Simulation summary

Q: What does r²SCAN+rVV10 give for the TaO2 (100)/NiB (010) interface?
A: The work of separation is 1.72 J/m², the shortest distance across is 1.87 Å and the contact potential is -1.02 eV.